amorphous ternary oxide containing indium and gallium in a mole ratio of 2 to 1, metal with a share of the trapped electrons at an O vacancy (charge 0) by HSE06 on r²SCAN geometries (remark: such values missed their lab check, which had only other elements; a learned potential made the glass; some sites may ionize in a larger cell; some sites aren't minima in HSE06; some sites include a lasting rearrangement of the glass) → size of the quadrupole coupling C_Q of ¹¹⁵In (mean over 40 sites where that is In) 225 MHz, size of the quadrupole coupling C_Q of ¹¹⁵In (lowest of 40 sites where that is In) 28 MHz, size of the quadrupole coupling C_Q of ¹¹⁵In (highest of 40 sites where that is In) 424 MHz, scatter (1σ) of the size of the quadrupole coupling C_Q of ¹¹⁵In (over 40 sites where that is In) 95 MHz, size of the quadrupole coupling C_Q of ¹¹⁵In (mean over the 5 sites where it's bonded to 3 O) 296 MHz, size of the quadrupole coupling C_Q of ¹¹⁵In (mean over the 16 sites where it's bonded to 4 O) 242 MHz
amorphous indium gallium zinc oxide with an atomic ratio of In:Ga:Zn = 1:3:6, O atom (bonded to 2 Ga and 2 Zn; to 1 Ga and 3 Zn without the defect; 3.92 Å from the defect) at an O vacancy (charge +2; the missing O was bonded to 1 Ga and 3 Zn; nearest metals Zn at 2.0 Å, Zn at 2.0 Å, Ga at 2.2 Å, Zn at 2.8 Å and Ga at 3.0 Å) by r²SCAN (remark: not checked against measurements; a learned potential made the glass; includes a lasting rearrangement of the glass; without the cell's charged background, about 0.2 eV higher per unit of positive charge; with the core hole its sign may differ) → initial-state O 1s binding-energy shift (relative to its element's mean in the defect-free film) 0.74 eV, initial-state O 1s binding-energy shift (relative to the same atom without the defect) 0.45 eV
a free-standing (-111) film of 8 cation layers cut from monoclinic (P21/c) Hf0.5Zr0.5O2, Hf and Zr in alternate planes, with 4 × (O replaced by 2 F) on each face per 44 Å² cell by r²SCAN+rVV10 (remark: not checked against measurements; the k-mesh can miss a band edge) → ionisation energy (mean of both faces) 9.61 eV, electron affinity (mean of both faces) 5.30 eV
cobalt metal (401) surface (space group Fm3̄m, #225), stepped surface with (100) terraces, unreconstructed by r²SCAN+rVV10 on rescaled PBEsol geometries (remark: not checked against measurements) → work function 4.31 eV; vs observed: Co (fcc, Fm-3m): work function 5 eV
aqueous-phase reaction of H₃PO₄, aided by H₃O⁺, with the silicon nitride model compound Si(NHSiH₃)₃-NH₂ to break the Si–N bond, microsolvated by 3 additional H2O, c(preassociated etchant) = 1 mol/L, associative path by r²SCAN-D4/SMD//B3LYP-D4 (remark: this method missed its lab check) → Gibbs energy of the reactant complex relative to the separated reactants (25 °C) -11.9 kJ/mol, Gibbs energy of the first transition state relative to the separated reactants (Si-O forms, 25 °C) -2.5 kJ/mol, Gibbs energy of the first intermediate relative to the separated reactants (adduct, 25 °C) -20.1 kJ/mol, Gibbs energy of the second transition state relative to the separated reactants (H transfer, 25 °C) -25.3 kJ/mol, Gibbs energy of the second intermediate relative to the separated reactants (adduct, 25 °C) -43.2 kJ/mol, Gibbs energy of the third transition state relative to the separated reactants (Si-N breaks, 25 °C) -25.9 kJ/mol
amorphous As2Se3, one NH3 molecule, at one cell's bottleneck, centred 2.09 Å from the nearest atom of the undisturbed glass, closest contact N to As 2.48 Å, at the transition state by r²SCAN+rVV10 (remark: a learned potential made the glass; a lower path may be missing) → harmonic wavenumber of the guest with the glass held still (7th highest mode) 500 cm-1, harmonic wavenumber of the guest with the glass held still (8th highest mode) 470 cm-1, harmonic wavenumber of the guest with the glass held still (9th highest mode) 270 cm-1, harmonic wavenumber of the guest with the glass held still (10th highest mode) 210 cm-1, harmonic wavenumber of the guest with the glass held still (11th highest mode) 180 cm-1
amorphous InGaZnO4 with 6.9 OH per nm², band of the Zn-O stretch of O bonded to two Ga and two Zn (mixed with the Zn-C stretch of CH2 bonded to C and Zn; one mode per cell) at the reacting site before the step O-H* + O-ZnEt* → (O)2Zn* + C2H6 (earlier: ZnEt2 binds at O-H and loses Et as C2H6), 1.2 nm² cell by rev-vdW-DF2 (remark: one small patch, and a learned potential made the glass) → mean length of the stretching bonds 1.939 Å
amorphous indium gallium zinc oxide with an atomic ratio of In:Ga:Zn = 2:1:3, In atom (bonded to 5 O; 3.90 Å from the defect) at interstitial H (charge +1; as a hydroxyl; nearest metals Ga at 2.5 Å, In at 2.5 Å, Ga at 2.8 Å, Zn at 2.9 Å and In at 2.9 Å) by r²SCAN (remark: such values missed their lab check, which had only other elements; a learned potential made the glass) → quadrupole coupling C_Q of ¹¹⁵In -153 MHz, field-gradient asymmetry η 0.87
gallium(III) phosphide (space group F4̄3m, #216), interstitial nickel at the 90° Shockley partial with an gallium core, Burgers vector 1/6⟨112⟩, line along ⟨110⟩, glide plane (111), core structure: glide set, with the double-period reconstruction, one defect per 15.4 Å of line by dielectric-dependent r²SCAN hybrid on r²SCAN geometries (remark: the same calculation in r2SCAN missed its lab check in Si; includes the potential of a charged line, which depends on the cell) → binding energy to the dislocation (positive if they attract, Fermi level at mid-gap, charge +1 at the core and 0 in the bulk) 0.80 eV
iridium dioxide (space group P4₂/mnm, #136), vacancy-mediated Co diffusion, substitutional on the Ir site, paired with V_Ir by PBEsol on r²SCAN geometries (remark: the same calculation in r2SCAN missed its lab check; a lower path may be missing) → activation energy of diffusion at a fixed vacancy concentration 4.18 eV
oxidation of SiH(SiH₃)F-SiH₃ (a cluster analogue of silicon) at its Si-Si linkage by H₂O₂ plus HCl in aqueous media, stepwise oxidation by 1 molar preassociated etchant with 3 added explicit waters by r²SCAN-D4/SMD//B3LYP-D4 (remark: this method missed its lab check) → Gibbs energy barrier at 25 °C (largest rise from the reactants or any minimum reached first) 61.3 kJ/mol, log10 of the Eyring rate per bond in s⁻¹ (25 °C, 1 mol/L of preassociated etchant) 2.1
amorphous ternary oxide containing indium and gallium in a mole ratio of 1 to 1, O atom (bonded to 1 In and 2 Ga; 3.49 Å from the defect) at interstitial H (charge -1; as a hydroxyl; nearest metals Ga at 2.3 Å, Ga at 2.6 Å, In at 2.6 Å, Ga at 2.7 Å and In at 2.7 Å) by r²SCAN (remark: not checked against measurements; a learned potential made the glass; metals trap two of the electrons, and in HSE06 such forms are almost never as stable as charge +1; includes a lasting rearrangement of the glass; without the cell's charged background, about 0.2 eV higher per unit of positive charge; with the core hole its sign may differ) → initial-state O 1s binding-energy shift (relative to its element's mean in the defect-free film) -0.35 eV, initial-state O 1s binding-energy shift (relative to the same atom without the defect) -0.02 eV
bare tetragonal SrTiO3(001), SrO-ended, ordered monolayer of the thiol C18H38S (R-SH → RS* + H*, R = octadecyl, H* on a surface anion), surface density 3.3 molecules per nm², 1 in each cell by BEEF-vdW on rev-vdW-DF2 geometries (remark: this kind of calculation missed its lab check; such changes were mostly too negative) → change in work function on coating (the step in the vacuum level, with no band bending) 2.53 eV
vapor-phase conversion of Mo(CH₂CHCH₂)₄ and Al(CH₃)₃ into Mo(CH₂CHCH₂)₃(CH₃) and Al(CH₂CHCH₂)(CH₃)₂ by exchange of ligands by transition-state theory with Eckart tunneling on ωB97M-V//ωB97X-D3(BJ) (remark: not checked against measurements; part of the path wasn't followed, so the barrier may be higher) → log10 of the reaction probability per collision (100 °C, high-pressure limit) -17.7, log10 of the reaction probability per collision (200 °C, high-pressure limit) -15.1, log10 of the reaction probability per collision (300 °C, high-pressure limit) -13.3, log10 of the reaction probability per collision (400 °C, high-pressure limit) -12.0
non-crystalline SiO₂ with 2.1 O–Si(CH3)3 and 2.1 OH per nm², recoil ejection of H from the surface, 8.55 eV primary knock-on atom H, 3.80 Å deeper than the outermost atom, 1 H–O bond to the slab, directed along the normal toward vacuum, 1.45 nm² cell, 0 K, one simulation by r²SCAN molecular dynamics (remark: a learned potential made the glass) → gain in potential energy (at 15.12 fs) 5.97 eV, gain in potential energy (at 18.27 fs) 6.18 eV, gain in potential energy (at 21.54 fs) 6.37 eV, gain in potential energy (at 24.84 fs) 6.28 eV, gain in potential energy (at 28.13 fs) 6.05 eV, gain in potential energy (at 31.43 fs) 5.97 eV
hexafluoroacetylacetone (enol) adsorbed on hydroxylated wurtzite ZnO(0001), with 5.6 bridging OH per nm², 0.92 intact molecules per nm² by r²SCAN+rVV10 (remark: the slab has an unscreened polarization field; a bond of the surface opens) → shortest bond from adsorbate O to surface Zn 2.18 Å, shortest bond from adsorbate C to surface O 1.35 Å, shortest hydrogen bond (O-H···O, from the adsorbate's H to the acceptor) 1.96 Å, largest change in C-O bond length on adsorption 0.164 Å, largest change in C-C bond length on adsorption 0.144 Å, largest change in C-F bond length on adsorption 0.038 Å